DFT results

crystal	case	theory	remark	core-level Hf 4f7/2 binding-energy shift (relative to the substrate's own line) [eV]
monoclinic HfO₂ (1̄11) surface after fluorination (18.3 × 10¹⁴ F atoms/cm²)	surface Hf atom (bonded to 5 F and 2 O, and to Cl of the adsorbate; 1.1 Å below the adsorbate-free surface's top heavy atom) beside intact adsorbed AlCl3, surface coverage 0.76 nm⁻²	PBEsol ΔSCF on r2SCAN+rVV10 geometries	its lab check passed, but had no case like this; the surface is metastable, as it has a lower form; a bond of the surface opens; less sure, as electrons probably drifted into a level that the hole pulls down; less sure for a transition metal in a compound	1.98